[RPBE] ScTlSe2 in R-3m, no. 166 (remark: without LO-TO splitting): ω_max(Γ) = 243 cm-1
[r²SCAN] Pb2STe in C2/m, +3% uniaxial strain along [001]: electron effective mass = 0.15 m0
[GGA-PBEsol] TaNS in C2/m, no. 12: average volume per atom = 18.7 Å³ per atom
[PW91] TiS in F-43m, no. 216: magnetic moment = 0.44 μB/atom